Simulation summary

| Crystal | Space group | Functional | Remark | Result |
|---|---|---|---|---|
| BaCaAu2AsP | C2/m | HSE | - | formation energy from the elements -0.98 eV per atom |
| CdSnO3 | P2_1/m | LDA | doubtful | hole effective mass m_h* harmonically averaged over directions 0.701 m₀ |